Relaxed structures from a DFT study of Cu on Si's site at the Si core of the basal 90° Shockley partial in SiC (P63mc)

They can include metastable forms and reference structures, such as a clean host or a free molecule. Learned potentials proposed many of the starting structures, and made any amorphous part.

The defect in the dipole's cell (C448CuSi447, charge -1), relaxed in r2SCAN:
896
Lattice="19.5304 -20.1947 -1.4829 17.7455 20.1947 1.5496 0 0 12.3107" pbc="T T T"
C 7.01 -2.978 -0.085
Si 5.332 -2.254 -0.105
C 19.102 -17.97 -0.038
Si 20.899 -17.346 -0.038
C 20.984 -15.452 -0.013
C 15.689 -15.423 -0.018
Si 17.461 -14.802 -0.011
Si 22.776 -14.828 -0.005
C 17.5 -12.908 0.011
C 22.815 -12.923 0.022
Si 15.736 -12.276 0.012
Si 21.041 -12.287 0.02
Si 26.389 -12.315 0.046
C 10.432 -10.407 0.024
C 15.737 -10.395 0.032
C 21.052 -10.393 0.04
Si 13.962 -9.778 0.031
Si 19.272 -9.761 0.04
C 8.648 -7.95 0.003
Si 10.42 -7.357 0.036
C 31.81 -5.315 0.027
Si 6.934 -4.853 -0.034
Si 28.179 -4.576 0.038
C 33.731 -2.809 -0.009
C 28.169 -2.61 0.003
Si 31.96 -2.146 -0.023
C 26.399 -10.398 0.053
Si 24.619 -9.749 0.05
C 13.942 -7.898 0.051
C 19.25 -7.865 0.061
C 24.616 -7.834 0.066
C 29.973 -7.826 0.053
Si 15.696 -7.258 0.06
Si 21.022 -7.232 0.068
Si 26.399 -7.179 0.068
C 10.412 -5.506 0.061
C 15.645 -5.374 0.087
C 20.968 -5.342 0.09
C 26.383 -5.261 0.083
Si 12.139 -4.818 0.085
Si 17.393 -4.727 0.093
Si 22.737 -4.695 0.099
C 12.084 -2.933 0.134
C 17.278 -2.835 0.118
C 22.621 -2.805 0.13
Si 15.483 -2.218 0.127
Si 20.797 -2.185 0.124
Si 26.231 -2.076 0.135
C 20.581 -0.304 0.144
Si 18.777 0.324 0.133
Si 10.32 -2.407 0.157
C 15.256 -0.333 0.155
Si 13.429 0.279 0.2
Si 24.038 0.372 0.207
C 25.861 -0.226 0.31
C 9.897 -0.573 0.453
C 8.309 -0.558 1.1
C 29.593 -0.188 1.304
C 4.436 -2.875 1.446
Si 7.89 -2.391 1.441
Si 2.712 -2.214 1.448
C 2.93 -0.318 1.409
Si 4.758 0.292 1.363
Si 31.394 0.395 1.425
C 4.938 2.183 1.428
Si 6.778 2.767 1.437
Si 18.242 -17.333 1.503
C 23.657 -15.472 1.53
C 18.329 -15.441 1.524
Si 14.831 -14.776 1.525
Si 20.109 -14.813 1.53
C 14.859 -12.892 1.548
Si 13.091 -12.272 1.548
Si 7.767 -7.351 1.536
C 7.779 -5.493 1.52
C 30.993 -2.755 1.53
Si 34.665 -2.184 1.523
Si 29.197 -2.047 1.502
C 34.876 -0.291 1.485
Si 36.679 0.333 1.497
C 31.58 2.28 1.492
Si 33.353 2.883 1.507
Si 28.117 3.021 1.506
C 6.821 4.676 1.494
C 28.176 4.872 1.534
Si 29.94 5.448 1.535
Si 10.43 10.439 1.544
C 15.799 12.31 1.53
C 21.099 12.284 1.532
Si 17.585 12.931 1.526
Si 22.872 12.885 1.533
Si 12.241 12.976 1.529
C 17.643 14.825 1.504
C 22.908 14.764 1.509
Si 14.096 15.487 1.502
Si 19.434 15.452 1.499
C 19.553 17.35 1.467
Si 17.808 17.996 1.468
C 20.152 -12.914 1.554
C 25.489 -12.947 1.577
Si 18.383 -12.283 1.554
Si 23.713 -12.296 1.567
C 13.089 -10.404 1.566
C 18.389 -10.395 1.575
C 23.725 -10.392 1.584
Si 11.314 -9.804 1.564
Si 16.613 -9.764 1.575
Si 21.942 -9.756 1.584
Si 27.292 -9.748 1.595
C 11.304 -7.941 1.576
C 16.589 -7.875 1.596
C 21.928 -7.853 1.603
C 27.296 -7.821 1.603
Si 13.054 -7.296 1.592
Si 18.352 -7.243 1.603
Si 23.707 -7.211 1.609
Si 29.079 -7.17 1.591
C 13.02 -5.422 1.62
C 18.295 -5.356 1.627
C 23.665 -5.315 1.631
C 29.091 -5.238 1.579
Si 9.542 -4.917 1.601
Si 14.753 -4.751 1.63
Si 20.054 -4.714 1.634
Si 30.92 -4.657 1.564
Si 25.445 -4.648 1.634
C 10.511 2.085 1.649
Si 12.306 2.769 1.649
Si 17.706 2.836 1.642
Si 23.007 2.86 1.644
C 12.238 4.673 1.605
C 17.618 4.726 1.612
C 22.933 4.752 1.607
Si 8.627 5.287 1.561
Si 14.023 5.331 1.605
Si 19.387 5.362 1.607
Si 24.687 5.411 1.573
C 8.637 7.219 1.556
C 13.993 7.24 1.579
C 19.341 7.257 1.582
C 24.644 7.303 1.578
C 29.958 7.322 1.557
Si 12.206 7.864 1.57
Si 17.563 7.878 1.578
Si 22.876 7.889 1.577
Si 28.184 7.928 1.558
C 12.207 9.778 1.551
C 17.551 9.771 1.557
C 22.857 9.767 1.56
Si 15.778 10.407 1.551
Si 21.092 10.395 1.554
Si 26.398 10.379 1.561
C 9.557 -3.086 1.667
C 14.652 -2.858 1.663
C 19.935 -2.822 1.659
C 25.353 -2.752 1.673
Si 12.868 -2.259 1.683
Si 18.128 -2.2 1.659
Si 23.488 -2.165 1.678
C 17.922 -0.316 1.673
C 23.224 -0.302 1.736
Si 16.11 0.31 1.685
Si 21.429 0.341 1.687
C 15.94 2.202 1.652
C 21.243 2.229 1.662
C 26.433 2.339 1.744
C 12.577 -0.376 1.765
Si 10.706 0.186 1.892
Si 26.596 0.536 1.911
Si 7.492 0.207 2.747
Si 28.822 0.559 2.821
C 5.619 -0.36 2.873
C 19.103 -17.97 3.039
Si 20.9 -17.346 3.04
Si 6.934 -4.853 3.043
C 7.01 -2.978 2.993
Si 5.332 -2.254 2.973
C 32.23 -0.26 2.974
Si 2.071 0.321 2.956
Si 34.029 0.351 3.018
C 7.685 2.105 2.967
C 2.241 2.212 2.979
C 34.203 2.24 3.043
C 29.005 2.403 3.033
Si 4.055 2.825 2.974
Si 30.759 2.948 3.04
Si 5.93 5.332 3.034
C 14.974 14.842 3.044
C 20.288 14.808 3.043
Si 22.07 15.421 3.039
Si 16.776 15.466 3.039
C 16.893 17.364 3.012
C 20.984 -15.452 3.065
C 15.69 -15.424 3.059
Si 17.462 -14.802 3.066
Si 22.776 -14.828 3.072
C 17.501 -12.908 3.089
C 22.815 -12.923 3.1
Si 15.736 -12.276 3.089
Si 21.042 -12.287 3.097
Si 26.389 -12.315 3.124
C 10.43 -10.413 3.099
C 15.737 -10.395 3.109
C 21.052 -10.393 3.118
C 26.399 -10.398 3.13
Si 13.963 -9.778 3.109
Si 19.272 -9.761 3.118
Si 24.619 -9.749 3.128
C 8.649 -7.949 3.081
C 13.942 -7.899 3.128
C 19.25 -7.865 3.139
C 24.615 -7.834 3.144
C 29.973 -7.826 3.131
Si 10.421 -7.355 3.114
Si 15.697 -7.258 3.138
Si 21.022 -7.232 3.145
Si 26.399 -7.179 3.146
C 10.412 -5.505 3.139
C 31.811 -5.316 3.105
Si 28.178 -4.576 3.117
C 33.732 -2.81 3.068
C 28.167 -2.607 3.083
Si 31.962 -2.147 3.054
Si 9.545 2.692 3.139
C 9.529 4.626 3.119
C 14.937 4.71 3.15
C 25.546 4.828 3.135
C 30.813 4.82 3.069
Si 11.322 5.297 3.134
Si 16.714 5.352 3.146
Si 22.041 5.374 3.137
Si 27.296 5.463 3.081
C 11.311 7.22 3.111
C 16.672 7.252 3.121
C 21.997 7.265 3.119
C 27.296 7.329 3.094
Si 9.532 7.865 3.095
Si 14.887 7.872 3.115
Si 20.224 7.88 3.117
Si 25.519 7.91 3.106
C 9.537 9.788 3.084
C 14.883 9.773 3.093
C 20.208 9.767 3.097
C 25.513 9.776 3.103
Si 13.106 10.417 3.087
Si 18.44 10.402 3.092
Si 23.74 10.384 3.095
C 13.126 12.329 3.07
C 18.457 12.299 3.069
C 23.739 12.26 3.077
Si 14.919 12.945 3.065
Si 20.235 12.917 3.067
C 15.645 -5.374 3.164
C 20.967 -5.343 3.168
C 26.383 -5.261 3.162
Si 12.139 -4.818 3.162
Si 17.393 -4.727 3.17
Si 22.737 -4.698 3.178
C 12.084 -2.932 3.211
C 17.278 -2.835 3.196
C 22.619 -2.81 3.211
Si 10.32 -2.407 3.234
Si 15.483 -2.218 3.204
Si 20.795 -2.187 3.202
Si 26.219 -2.084 3.221
C 15.255 -0.333 3.232
C 20.577 -0.306 3.221
Si 18.773 0.323 3.21
C 13.246 2.171 3.2
C 18.601 2.215 3.189
C 23.859 2.249 3.21
Si 15.022 2.818 3.185
Si 20.357 2.85 3.185
Si 25.564 2.961 3.193
C 20.278 4.737 3.152
Si 13.429 0.279 3.277
Si 24.045 0.362 3.283
C 25.836 -0.246 3.401
C 9.897 -0.572 3.53
C 8.309 -0.558 4.178
C 29.621 -0.195 4.384
Si 4.758 0.292 4.441
C 4.436 -2.875 4.524
Si 7.889 -2.391 4.519
Si 2.712 -2.214 4.526
C 2.929 -0.318 4.487
Si 31.407 0.389 4.502
C 4.938 2.183 4.505
Si 6.778 2.767 4.515
C 19.553 17.35 4.545
Si 17.808 17.996 4.545
C 18.004 19.892 4.518
Si 18.244 -17.333 4.58
C 23.657 -15.472 4.608
C 18.33 -15.441 4.601
Si 14.832 -14.776 4.602
Si 20.11 -14.813 4.607
C 14.859 -12.892 4.624
C 20.152 -12.914 4.631
Si 13.091 -12.271 4.625
Si 18.383 -12.283 4.632
Si 23.713 -12.296 4.645
C 13.09 -10.403 4.643
Si 11.313 -9.806 4.64
Si 7.767 -7.35 4.613
C 7.779 -5.493 4.597
Si 30.922 -4.658 4.641
C 30.997 -2.759 4.607
Si 34.666 -2.184 4.601
Si 29.205 -2.049 4.579
C 34.876 -0.291 4.563
Si 36.68 0.334 4.574
C 31.587 2.277 4.57
Si 33.358 2.883 4.585
Si 28.158 3.02 4.595
C 6.821 4.676 4.571
C 28.177 4.87 4.613
Si 8.627 5.287 4.639
Si 29.945 5.45 4.612
C 8.637 7.219 4.633
C 29.955 7.322 4.633
Si 12.206 7.864 4.648
Si 28.178 7.921 4.634
C 12.207 9.778 4.629
C 17.551 9.771 4.634
C 22.857 9.767 4.638
Si 10.43 10.439 4.622
Si 15.778 10.407 4.628
Si 21.091 10.395 4.632
Si 26.398 10.38 4.639
C 15.799 12.31 4.607
C 21.099 12.284 4.61
Si 17.584 12.931 4.604
Si 22.872 12.886 4.611
Si 12.241 12.976 4.606
C 17.643 14.825 4.582
C 22.908 14.764 4.587
Si 14.096 15.487 4.58
Si 19.434 15.452 4.576
C 25.489 -12.947 4.655
C 18.389 -10.394 4.652
C 23.725 -10.392 4.662
Si 16.614 -9.764 4.652
Si 21.942 -9.756 4.661
Si 27.292 -9.748 4.673
C 11.303 -7.942 4.652
C 16.589 -7.874 4.674
C 21.927 -7.854 4.681
C 27.296 -7.821 4.681
Si 13.054 -7.297 4.669
Si 18.352 -7.243 4.681
Si 23.706 -7.213 4.687
Si 29.079 -7.17 4.669
C 13.019 -5.422 4.697
C 18.295 -5.356 4.705
C 23.664 -5.318 4.709
C 29.092 -5.238 4.657
Si 9.542 -4.916 4.679
Si 14.753 -4.751 4.708
Si 20.054 -4.714 4.712
Si 25.443 -4.651 4.714
C 9.557 -3.085 4.744
C 14.652 -2.858 4.741
C 19.933 -2.823 4.737
Si 18.127 -2.201 4.736
C 10.511 2.085 4.727
C 15.937 2.202 4.731
C 21.242 2.227 4.732
C 26.426 2.387 4.736
Si 12.306 2.769 4.726
Si 17.701 2.837 4.721
Si 22.983 2.872 4.729
C 12.238 4.673 4.683
C 17.616 4.726 4.691
C 22.921 4.759 4.688
Si 14.023 5.331 4.682
Si 19.384 5.364 4.685
Si 24.665 5.43 4.664
C 13.993 7.24 4.657
C 19.34 7.258 4.66
C 24.643 7.303 4.651
Si 17.561 7.879 4.656
Si 22.871 7.891 4.653
C 25.347 -2.759 4.756
Si 12.868 -2.259 4.76
Si 23.484 -2.161 4.753
C 12.578 -0.376 4.843
C 17.919 -0.316 4.751
C 23.214 -0.287 4.808
Si 16.108 0.309 4.762
Si 21.417 0.337 4.765
Si 10.706 0.186 4.97
Si 26.618 0.544 4.971
Si 7.492 0.207 5.824
Si 28.829 0.552 5.886
C 5.619 -0.36 5.951
Si 2.071 0.321 6.034
C 7.685 2.105 6.045
C 19.102 -17.97 6.118
Si 20.9 -17.346 6.118
C 20.984 -15.452 6.143
C 15.692 -15.423 6.136
Si 17.463 -14.801 6.143
Si 6.934 -4.853 6.121
C 7.01 -2.978 6.07
C 33.734 -2.811 6.146
Si 5.332 -2.254 6.05
Si 31.964 -2.148 6.132
C 32.235 -0.262 6.055
Si 34.032 0.35 6.098
C 2.24 2.213 6.057
C 34.208 2.24 6.121
C 29.012 2.397 6.111
Si 4.055 2.826 6.052
Si 30.766 2.945 6.116
C 30.814 4.819 6.145
Si 5.93 5.332 6.111
C 13.126 12.329 6.148
C 18.457 12.3 6.147
Si 14.919 12.945 6.143
Si 20.234 12.917 6.145
C 14.974 14.842 6.122
C 20.288 14.808 6.121
Si 22.07 15.422 6.117
Si 16.777 15.466 6.117
C 16.893 17.364 6.09
Si 22.776 -14.828 6.15
C 17.501 -12.908 6.166
C 22.815 -12.923 6.177
Si 15.737 -12.275 6.166
Si 21.042 -12.287 6.175
Si 26.389 -12.315 6.201
C 10.431 -10.411 6.175
C 15.738 -10.395 6.186
C 21.052 -10.393 6.195
C 26.4 -10.398 6.208
Si 13.964 -9.777 6.186
Si 19.272 -9.761 6.196
Si 24.619 -9.749 6.206
C 8.649 -7.948 6.158
C 13.942 -7.898 6.205
C 19.25 -7.865 6.217
C 24.616 -7.835 6.222
C 29.973 -7.826 6.208
Si 10.421 -7.355 6.191
Si 15.697 -7.258 6.215
Si 21.022 -7.232 6.223
Si 26.399 -7.179 6.224
C 10.412 -5.505 6.216
C 15.645 -5.374 6.242
C 20.967 -5.342 6.246
C 26.383 -5.262 6.24
C 31.811 -5.317 6.183
Si 12.139 -4.818 6.24
Si 17.393 -4.727 6.248
Si 28.178 -4.574 6.194
C 28.167 -2.604 6.159
Si 9.546 2.692 6.217
C 9.529 4.626 6.197
C 14.937 4.71 6.228
C 20.275 4.737 6.23
C 25.543 4.836 6.206
Si 11.322 5.297 6.212
Si 16.713 5.353 6.224
Si 22.033 5.379 6.222
Si 27.298 5.467 6.162
C 11.311 7.22 6.189
C 16.672 7.252 6.199
C 21.996 7.268 6.197
C 27.295 7.33 6.173
Si 9.532 7.865 6.173
Si 14.887 7.873 6.193
Si 20.222 7.882 6.196
Si 25.519 7.913 6.184
C 9.537 9.788 6.162
C 14.882 9.773 6.171
C 20.208 9.768 6.175
C 25.512 9.776 6.18
Si 13.106 10.417 6.165
Si 18.44 10.403 6.169
Si 23.739 10.385 6.174
C 23.739 12.26 6.155
Si 22.736 -4.696 6.254
C 12.084 -2.932 6.289
C 17.277 -2.835 6.274
C 22.617 -2.805 6.286
Si 10.32 -2.407 6.312
Si 15.483 -2.218 6.282
Si 20.792 -2.188 6.279
Si 26.219 -2.076 6.294
C 15.255 -0.333 6.311
C 20.572 -0.306 6.299
Si 18.77 0.323 6.288
C 13.245 2.171 6.279
C 18.602 2.215 6.265
C 23.862 2.258 6.273
Si 15.021 2.818 6.264
Si 20.357 2.85 6.263
Si 25.566 2.972 6.25
Si 13.429 0.279 6.355
Si 24.045 0.368 6.357
C 25.839 -0.225 6.465
C 9.897 -0.573 6.608
C 8.309 -0.558 7.255
C 29.616 -0.193 7.461
Si 4.758 0.292 7.518
C 4.436 -2.875 7.601
Si 7.89 -2.391 7.596
Si 2.712 -2.214 7.604
C 2.929 -0.318 7.564
C 34.876 -0.29 7.643
Si 31.405 0.389 7.579
C 4.938 2.183 7.583
C 31.593 2.276 7.645
Si 6.778 2.767 7.593
C 6.82 4.676 7.649
C 19.553 17.35 7.622
Si 17.808 17.996 7.623
C 18.004 19.892 7.596
Si 18.242 -17.332 7.659
C 23.657 -15.472 7.685
C 18.329 -15.441 7.68
Si 14.835 -14.774 7.678
Si 20.109 -14.813 7.685
C 14.861 -12.891 7.701
C 20.152 -12.914 7.709
C 25.489 -12.947 7.733
Si 13.094 -12.269 7.702
Si 18.383 -12.283 7.71
Si 23.712 -12.296 7.722
C 13.09 -10.402 7.719
C 18.389 -10.394 7.73
C 23.725 -10.392 7.74
Si 11.314 -9.802 7.716
Si 16.613 -9.764 7.73
Si 21.942 -9.756 7.739
C 11.304 -7.94 7.729
Si 7.768 -7.351 7.691
Si 13.054 -7.296 7.746
Si 29.079 -7.17 7.746
C 7.779 -5.493 7.675
C 29.092 -5.237 7.734
Si 30.922 -4.658 7.719
C 30.996 -2.758 7.685
Si 34.666 -2.184 7.679
Si 29.203 -2.046 7.658
Si 36.68 0.334 7.653
Si 33.361 2.883 7.661
Si 28.165 3.024 7.672
C 28.181 4.874 7.687
Si 8.627 5.287 7.717
Si 24.666 5.434 7.745
Si 29.948 5.453 7.689
C 8.637 7.219 7.711
C 13.993 7.24 7.735
C 19.34 7.258 7.738
C 24.643 7.307 7.725
C 29.956 7.324 7.71
Si 12.206 7.864 7.726
Si 17.561 7.879 7.734
Si 22.87 7.893 7.733
Si 28.179 7.923 7.714
C 12.207 9.778 7.707
C 17.551 9.771 7.712
C 22.856 9.768 7.716
Si 10.43 10.439 7.7
Si 15.778 10.407 7.706
Si 21.09 10.396 7.71
Si 26.399 10.382 7.717
C 15.799 12.31 7.685
C 21.099 12.284 7.688
Si 17.584 12.931 7.682
Si 22.872 12.886 7.689
Si 12.241 12.976 7.684
C 17.643 14.825 7.66
C 22.908 14.765 7.665
Si 14.097 15.486 7.658
Si 19.434 15.452 7.654
Si 27.292 -9.748 7.751
C 16.588 -7.874 7.751
C 21.928 -7.853 7.759
C 27.296 -7.821 7.759
Si 18.352 -7.243 7.759
Si 23.707 -7.212 7.764
C 13.02 -5.422 7.775
C 18.294 -5.356 7.783
C 23.664 -5.316 7.786
Si 9.542 -4.917 7.757
Si 14.753 -4.751 7.785
Si 20.054 -4.714 7.79
Si 25.444 -4.647 7.789
C 9.557 -3.086 7.822
C 14.652 -2.858 7.819
C 19.933 -2.822 7.816
C 25.348 -2.752 7.828
Si 12.868 -2.259 7.838
Si 18.127 -2.201 7.815
Si 23.484 -2.158 7.829
C 17.919 -0.316 7.83
Si 16.108 0.309 7.841
Si 21.418 0.338 7.842
C 10.511 2.085 7.804
C 15.938 2.202 7.808
C 21.246 2.228 7.804
C 26.43 2.394 7.768
Si 12.305 2.769 7.804
Si 17.703 2.837 7.8
Si 22.988 2.875 7.807
C 12.238 4.673 7.761
C 17.616 4.726 7.769
C 22.922 4.761 7.764
Si 14.023 5.331 7.76
Si 19.384 5.364 7.765
C 12.578 -0.376 7.921
C 23.213 -0.283 7.879
Si 10.706 0.186 8.048
Si 26.613 0.554 8.047
Si 7.492 0.207 8.902
C 5.619 -0.36 9.029
Si 28.821 0.565 8.96
C 7.01 -2.978 9.148
Si 5.332 -2.254 9.128
C 32.229 -0.26 9.134
Si 2.071 0.321 9.112
C 7.685 2.105 9.122
C 2.24 2.213 9.135
Si 4.055 2.826 9.13
C 19.102 -17.97 9.196
Si 20.899 -17.346 9.196
C 20.984 -15.452 9.22
C 15.69 -15.423 9.215
Si 17.461 -14.801 9.222
Si 22.776 -14.828 9.228
C 17.501 -12.908 9.244
Si 15.736 -12.275 9.245
C 10.433 -10.405 9.25
C 8.649 -7.949 9.236
Si 6.934 -4.853 9.199
C 33.732 -2.81 9.224
C 28.166 -2.603 9.236
Si 31.962 -2.147 9.21
Si 34.029 0.351 9.177
C 34.204 2.241 9.201
C 29.026 2.406 9.181
Si 30.772 2.95 9.19
C 30.819 4.823 9.22
Si 5.93 5.332 9.189
Si 27.301 5.471 9.24
C 9.537 9.788 9.239
C 14.883 9.773 9.249
Si 13.106 10.417 9.243
Si 18.44 10.402 9.247
C 13.126 12.329 9.226
C 18.457 12.3 9.224
C 23.739 12.261 9.232
Si 14.919 12.945 9.221
Si 20.234 12.918 9.222
C 14.974 14.842 9.2
C 20.288 14.808 9.198
Si 22.07 15.422 9.195
Si 16.777 15.466 9.195
C 16.893 17.364 9.168
C 22.815 -12.923 9.255
Si 21.041 -12.287 9.253
Si 26.389 -12.315 9.279
C 15.737 -10.395 9.265
C 21.052 -10.393 9.273
C 26.399 -10.398 9.286
Si 13.963 -9.778 9.264
Si 19.272 -9.761 9.274
Si 24.619 -9.749 9.283
C 13.942 -7.898 9.283
C 19.25 -7.865 9.294
C 24.616 -7.834 9.3
C 29.973 -7.826 9.286
Si 10.421 -7.356 9.269
Si 15.696 -7.258 9.293
Si 21.022 -7.232 9.301
Si 26.399 -7.178 9.301
C 10.412 -5.506 9.294
C 15.645 -5.374 9.32
C 20.967 -5.342 9.324
C 26.383 -5.26 9.316
C 31.811 -5.316 9.261
Si 12.139 -4.818 9.318
Si 17.393 -4.727 9.326
Si 22.737 -4.695 9.331
Si 28.177 -4.574 9.271
C 18.606 2.215 9.341
C 23.87 2.257 9.342
Si 9.545 2.692 9.295
Si 15.022 2.818 9.342
Si 20.363 2.851 9.341
Si 25.575 2.976 9.305
C 9.529 4.626 9.274
C 14.937 4.71 9.306
C 20.279 4.738 9.308
C 25.549 4.841 9.272
Si 11.322 5.297 9.29
Si 16.714 5.353 9.302
Si 22.041 5.376 9.306
C 11.311 7.22 9.267
C 16.672 7.252 9.277
C 21.996 7.266 9.275
C 27.297 7.335 9.25
Si 9.532 7.865 9.251
Si 14.887 7.872 9.271
Si 20.224 7.88 9.274
Si 25.519 7.917 9.262
C 20.208 9.767 9.253
C 25.513 9.78 9.255
Si 23.739 10.386 9.252
C 12.084 -2.932 9.367
C 17.277 -2.835 9.352
C 22.619 -2.807 9.361
Si 10.32 -2.407 9.39
Si 15.483 -2.218 9.36
Si 20.795 -2.186 9.357
Si 26.217 -2.073 9.37
C 15.256 -0.333 9.389
C 20.577 -0.304 9.378
Si 13.429 0.279 9.433
Si 18.774 0.324 9.367
Si 24.043 0.368 9.432
C 13.246 2.171 9.356
C 25.829 -0.227 9.536
C 9.897 -0.573 9.686
C 8.309 -0.558 10.333
C 29.6 -0.19 10.537
C 2.93 -0.318 10.642
Si 4.758 0.292 10.596
Si 18.241 -17.333 10.736
C 4.436 -2.875 10.679
Si 7.89 -2.391 10.674
Si 2.712 -2.214 10.682
Si 29.199 -2.047 10.735
C 34.874 -0.29 10.721
Si 36.679 0.334 10.731
Si 31.396 0.393 10.658
C 4.938 2.183 10.661
C 31.582 2.279 10.728
Si 6.778 2.767 10.67
Si 33.355 2.884 10.742
Si 28.157 3.037 10.742
C 6.82 4.676 10.727
C 17.643 14.825 10.737
C 22.908 14.764 10.743
Si 14.096 15.487 10.735
Si 19.434 15.452 10.732
C 19.553 17.35 10.7
Si 17.808 17.996 10.701
C 18.004 19.892 10.674
C 23.657 -15.472 10.763
C 18.328 -15.441 10.757
Si 14.83 -14.775 10.758
Si 20.109 -14.813 10.763
C 14.859 -12.892 10.78
C 20.152 -12.914 10.787
C 25.489 -12.947 10.81
Si 13.091 -12.271 10.781
Si 18.383 -12.283 10.787
Si 23.712 -12.296 10.8
C 13.089 -10.403 10.799
C 18.389 -10.394 10.808
C 23.725 -10.391 10.817
Si 11.313 -9.804 10.796
Si 16.613 -9.764 10.808
Si 21.942 -9.756 10.817
Si 27.292 -9.748 10.828
C 11.303 -7.941 10.808
C 16.588 -7.874 10.829
C 21.928 -7.853 10.836
C 27.296 -7.821 10.836
Si 7.767 -7.351 10.769
Si 13.054 -7.297 10.825
Si 18.352 -7.242 10.836
Si 23.707 -7.211 10.842
Si 29.079 -7.17 10.823
C 7.779 -5.493 10.753
C 29.091 -5.238 10.811
Si 9.542 -4.917 10.834
Si 30.921 -4.657 10.796
C 30.994 -2.756 10.762
Si 34.665 -2.184 10.757
C 26.471 2.38 10.752
C 12.238 4.673 10.838
C 17.618 4.726 10.846
C 22.936 4.757 10.843
C 28.191 4.885 10.761
Si 8.627 5.287 10.794
Si 14.023 5.331 10.838
Si 19.387 5.362 10.843
Si 24.685 5.431 10.825
Si 29.95 5.457 10.763
C 8.637 7.219 10.789
C 13.993 7.24 10.813
C 19.341 7.257 10.816
C 24.641 7.316 10.793
C 29.962 7.327 10.786
Si 12.206 7.865 10.804
Si 17.563 7.878 10.812
Si 22.874 7.894 10.808
Si 28.186 7.93 10.791
C 12.207 9.778 10.784
C 17.551 9.771 10.79
C 22.855 9.77 10.793
Si 10.43 10.439 10.777
Si 15.778 10.407 10.784
Si 21.091 10.396 10.788
Si 26.398 10.38 10.796
C 15.799 12.31 10.763
C 21.099 12.285 10.766
Si 17.584 12.931 10.76
Si 22.872 12.886 10.767
Si 12.241 12.976 10.762
C 13.02 -5.422 10.853
C 18.295 -5.355 10.86
C 23.665 -5.315 10.863
Si 14.753 -4.751 10.863
Si 20.054 -4.713 10.867
Si 25.445 -4.647 10.867
C 9.557 -3.086 10.9
C 14.652 -2.858 10.897
C 19.935 -2.822 10.893
C 25.352 -2.752 10.907
Si 12.868 -2.26 10.916
Si 18.128 -2.2 10.892
Si 23.488 -2.16 10.904
C 17.922 -0.316 10.907
Si 16.11 0.31 10.918
Si 21.43 0.342 10.922
C 10.511 2.085 10.882
C 15.94 2.202 10.886
C 21.256 2.231 10.878
Si 12.306 2.769 10.882
Si 17.707 2.837 10.877
Si 23.024 2.867 10.898
C 12.577 -0.377 10.999
C 23.222 -0.296 10.954
Si 10.706 0.186 11.125
Si 26.584 0.588 11.112
Si 7.492 0.207 11.98
Si 28.816 0.567 12.039
C 5.619 -0.36 12.106
C 32.224 -0.26 12.211
Si 2.071 0.321 12.189
C 7.685 2.105 12.2
C 2.24 2.212 12.212
Si 4.055 2.825 12.208
C 16.892 17.364 12.246
Si 34.026 0.351 12.254
C 34.203 2.24 12.278
C 28.996 2.406 12.266
Si 30.752 2.95 12.273
C 30.812 4.822 12.3
C 25.579 4.956 12.342
Si 5.93 5.332 12.267
Si 27.306 5.483 12.311
C 11.311 7.22 12.344
C 27.319 7.353 12.327
Si 9.532 7.865 12.328
Si 14.887 7.872 12.348
Si 25.527 7.898 12.339
C 9.537 9.788 12.317
C 14.883 9.773 12.327
C 20.208 9.767 12.33
C 25.513 9.771 12.335
Si 13.106 10.417 12.32
Si 18.441 10.402 12.325
Si 23.741 10.383 12.329
C 13.126 12.329 12.303
C 18.457 12.299 12.302
C 23.74 12.26 12.31
Si 14.919 12.945 12.298
Si 20.234 12.918 12.3
C 14.974 14.842 12.278
C 20.288 14.808 12.276
Si 22.07 15.422 12.273
Si 16.776 15.466 12.272
C 13.246 2.171 12.434
C 18.61 2.215 12.419
C 23.781 2.179 12.444
Si 9.545 2.692 12.372
Si 15.023 2.818 12.419
Si 20.371 2.847 12.418
Cu 25.595 2.99 12.403
C 9.529 4.626 12.352
C 14.937 4.71 12.383
C 20.283 4.736 12.385
Si 11.322 5.297 12.367
Si 16.714 5.352 12.379
Si 22.048 5.373 12.377
C 16.672 7.252 12.354
C 22.001 7.266 12.352
Si 20.227 7.879 12.351
C 18.004 19.892 13.751
